Rb3BAs2 (C2/c), (11-1) surface / r2SCAN+rVV10 / surface energy 0.22 J/m2
Ba3ScBi3 (Cmce), (001) surface / r2SCAN+rVV10 / surface energy 0.40 J/m2
(202̄1) TaPd₃ surface (No. 194) / r²SCAN / surface energy 2.07 J/m2
(110) Sr₂PdO₃ surface (No. 25) / r2SCAN+rVV10 / surface energy 1.52 J/m2
K2Si4O9 (P63/m), (11-22) surface / r²SCAN (remark: perhaps lowered by a distortion) / surface energy 1.44 J/m2
(101̄2) titanium silicon carbide MAX phase surface / r²SCAN / surface energy 2.39 J/m2
(0001) NaHf₂Be₃ surface (No. 166) / r²SCAN / surface energy 0.15 J/m2
(100) Hg₃Cd₈MoTe₈Se₄ surface (No. 8) / r2SCAN+rVV10 / surface energy 0.31 J/m2
(010) Ta₃Co₃GaSiAs surface (No. 19), spin-unpolarized / r²SCAN / surface energy 2.50 J/m2
(101̄1) Na₃Ge₃SbSi₂O₁₄ surface (No. 150) / r²SCAN / surface energy 1.18 J/m2
(151) TaGaSi surface (No. 63) / r²SCAN / surface energy 1.71 J/m2
(103) AcCuAs₂ surface (No. 139) / r2SCAN+rVV10 / surface energy 1.10 J/m2